Simulation summary

When an ordered monolayer of the alkyne C8H6 (R-C≡CH → RCC* + ½ H2, R = phenyl) on bare Ta(110) substrate (2-molecule cell, 3.72 molecules/nm²) is calculated with optB88-vdW on rev-vdW-DF2 geometries (remark: not checked against measurements; noisy by about 0.05 eV), the work function of the uncoated surface is 4.99 eV.
We ran optB88-vdW on rev-vdW-DF2 geometries on an ordered monolayer of the carboxylic acid C19H38O2 (R-COOH → RCOO* + ½ H2, R = octadecyl) on bare Pd(111) (4.36 molecules per nm², 2 per cell) (remark: not checked against measurements; r2SCAN+rVV10's magnetism here may be an artefact; noisy by about 0.05 eV) and found that its work function of the uncoated surface is 5.58 eV.
When an ordered monolayer of the alcohol C8H18O (R-OH → RO* + ½ H2, R = octyl) on bare Al(111) substrate (2-molecule cell, 4.15 molecules/nm²) is calculated with BEEF-vdW on rev-vdW-DF2 geometries (remark: not checked against measurements), the work function of the uncoated surface is 4.28 eV.
When an ordered monolayer of the thiol C12H26S (R-SH → RS* + ½ H2, R = dodecyl) on bare TiC(100) (4.29 molecules per nm², 2 per cell) is calculated with optB88-vdW on rev-vdW-DF2 geometries (remark: not checked against measurements; noisy by about 0.05 eV), the work function of the uncoated surface is 4.70 eV.
When an ordered monolayer of the thiol C10H5F17S (R-SH → RS* + ½ H2, R = 1H,1H,2H,2H-perfluorodecyl) on pristine (110) face of NiAl (1-molecule cell, 2.89 molecules/nm²) is calculated with optB88-vdW on rev-vdW-DF2 geometries (remark: not checked against measurements; noisy by about 0.05 eV), the work function of the uncoated surface is 4.90 eV.
When an ordered monolayer of the phosphonic acid C11H26NO3P (R-PO(OH)2 → RPO3H* + ½ H2, R = 11-aminoundecyl) on bare Pt(111) (5 molecules per nm², 1 per cell) is calculated with r2SCAN+rVV10 on rev-vdW-DF2 geometries (remark: not checked against measurements), the work function of the uncoated surface is 5.84 eV.
We ran rev-vdW-DF2 on an ordered monolayer of the carboxylic acid C5H10O2 (R-COOH → RCOO* + ½ H2, R = butyl) on clean θ-TaN(0001) slab terminated in Ta (2-molecule cell, 3.84 molecules/nm²) (remark: not checked against measurements) and found that its work function of the uncoated surface is 5.26 eV.
We ran optB88-vdW on rev-vdW-DF2 geometries on an ordered monolayer of the carboxylic acid C13H23F3O2 (R-COOH → RCOO* + ½ H2, R = 12,12,12-trifluorododecyl) on bare W(110) substrate (2-molecule cell, 4.04 molecules/nm²) (remark: not checked against measurements; noisy by about 0.05 eV) and found that its work function of the uncoated surface is 5.07 eV.